r2SCAN on HSE06 geometries run on m-zirconium oxide, F substitutional on O paired with a Nb substitutional on Zr (F_O–Nb_Zr), charge 0, spin 1, on the O site with 3 Zr at a mean 2.09 Å, about C1 symmetry, nucleus: Nb with 6 O at 2.09 to 2.28 Å and 1 F at 2.22 Å, part of the defect and with the most spin (remark: transition-metal guests' couplings missed their lab check; the orbital term is left out, and may be large; in a test radical the isotropic part was over 25% off the all-electron value) finished: anisotropic hyperfine constant b of ⁹³Nb (A∥ = a + 2b) = -22.4 MHz